Q: What does r2SCAN+rVV10 give for the etch step (*N)3SiF + HCl(g) → (*N)2SiClF + *NH (HCl breaking the Si-N back bond) on amorphous Si3N4 with 4.3 F and 4.3 NH per nm² (at the Si that starts bonded to F at 1.58, N at 1.73, N at 1.77 and N at 1.80 Å, whose 1.77 Å bond breaks, 1.16 nm² cell) (remark: one patch of a glass that a learned potential made; one site of one small amorphous model; the saddle covers only a later part of the step; the surface is metastable, as it has a lower form)?
A: The theoretical energy gap Eg of the thin slab with its surface states at the transition state is 3.78 eV.

Task: estimate the HSE06-D3(BJ)//r2SCAN+rVV10 result for the etch step (*O)SiCl3 + HCl(g) + H2O(g) → *OH + H2O(g) + SiCl4(g) (HCl breaking the last Si-O back bond, with H2O as the proton's relay; once the site has reacted with 1 HCl) on α-quartz SiO₂(0001) slab at a geminal hydroxyl coverage of 9.7 OH/nm² (lateral cell size: 1.44 nm²).
Answer: theoretical initial thin-slab band gap including surface states 7.48 eV, highest occupied level of the slab relative to the vacuum level before reaction -8.95 eV, E_LUMO − E_vac of the slab before reaction -1.47 eV, theoretical post-step slab gap (thin slab, incl. surface states, free of gaseous products) 7.43 eV, highest occupied energy level of the slab relative to vacuum after the reaction step and removal of any gaseous product -9.07 eV and lowest unoccupied energy level of the slab relative to vacuum after the reaction step and removal of any gaseous product -1.64 eV

Q: What does HSE06-D3(BJ)//r2SCAN+rVV10 give for the etch step (*Si)2(*SiH)CH + HCl(g) → (*Si)2CH2 + *SiHCl (HCl breaking the C-Si dimer bond; C in place of the reacting Si atom) on silicon (100) surface in the 2×1 reconstruction with one hydrogen atom at each end of every dimer (lateral cell size: 1.18 nm²) (remark: its k-points omit Γ, so the gap may be too wide)?
A: The theoretical initial thin-slab band gap including surface states is 2.08 eV, the highest occupied level of the slab relative to the vacuum level before reaction is -5.43 eV, the E_LUMO − E_vac of the slab before reaction is -3.35 eV, the theoretical energy gap Eg of the thin slab with its surface states at the transition state is 2.16 eV and the theoretical thin-slab band gap including surface states with the products adsorbed is 2.16 eV.